With PBE+D3(BJ), we obtain for a two-dimensional structure of arsenic(III) telluride (space group C2/m) (number of layers: 2) a computed band-gap energy of 0.56 eV. When bulk As2Te3 (C2/m) is measured, the band gap is 1.0 eV (298 K).
Calculations on a (100)-oriented surface of CsAg3S2 (space group C2/m) (7.3 Å thick) with r2SCAN yield a computed band-gap energy of 1.25 eV.
With PBEsol, we obtain for a (11-20)-oriented surface of YAlN2 (space group R-3m) (8.0 Å thick) a computed band-gap energy of 0.81 eV.
Calculations on germanium monotelluride (space group P6_3/mmc) with PW91 yield a computed band-gap energy of 0.00 eV. Experiment gives GeTe (amorphous) an optical gap of 0.5 eV (300 K, photon energy where absorption coefficient is 100 cm-1, optical absorption).